Calculated properties

At the PET-OMat-S (machine-learned potential) level, the (010) surface of scandium indium aluminum nitride (ScInAl2N4) (space group C2/m) (7.6 Å film) shows a specific surface energy of 2.1 J/m².

At the r²SCAN+rVV10 level, the (110) surface of Mn2Fe3Pt2Ni3 (space group P4mm) (3.7 Å film) (remark: not the ground state; doubtful: it includes the strain energy of another functional's geometry) shows a specific surface energy of 2.3 J/m².

At the HSE06 hybrid DFT level, the (111) surface of sodium palladium hydride (Na2PdH6) (space group Fm-3m) (12.5 Å film) shows a specific surface energy of 0.2 J/m².

According to r2SCAN meta-GGA, the (10-11) surface of Co3Al4 intermetallic (space group R-3m) (10.2 Å film) has a specific surface energy of 2.1 J/m².

According to r²SCAN+SOC, the (110) surface of V2Ir3Al (space group P4/mmm) (5.9 Å film) has a specific surface energy of 2.9 J/m².

At the r2SCAN meta-GGA level, the (100) surface of FeIr2Rh intermetallic (space group I-4m2) (3.8 Å film) shows a specific surface energy of 2.6 J/m².

At the HSE03+SOC level, the (001) surface of BaCa2Sn intermetallic (space group Cmcm) (4.5 Å film) (remark: doubtful: it includes the strain energy of another functional's geometry) shows a specific surface energy of 0.6 J/m².

At the DFT (PBEsol) level, the (100) surface of Hf2CN (space group P4/nmm) (4.8 Å film) shows a specific surface energy of 3.7 J/m².

At the SevenNet-l3i5 (machine-learned potential) level, the (010) surface of barium yttrium sulfide (Ba2YS3) (space group C2/m) (18.9 Å film) shows a specific surface energy of 0.6 J/m².

According to DFT (PBEsol), the (100) surface of Nb2Rh intermetallic (space group I4/mcm) (9.3 Å film) has a specific surface energy of 2.6 J/m².

At the PET-OMAD-S (machine-learned potential) level, the (110) surface of Zr4TiIn5 (space group P4/mmm) (6.5 Å film) shows a specific surface energy of 1.4 J/m².

According to HSE06 hybrid DFT, the (11-20) surface of barium vanadium fluoride (BaV2F6) (space group P-31m) (11.0 Å film) (remark: not the ground state) has a specific surface energy of 0.6 J/m².